Computed values

Task: estimate the MACE-MPA-0 (machine-learned potential) result for Cu$_6$MnO$_8$ (R$\bar{3}$m).
Answer: atomic volume 10.1 Å3/atom

Task: estimate the DFT (PBEsol) result for RuNiAl$_4$ (R$\bar{3}$m).
Answer: atomic volume 15.7 Å3/atom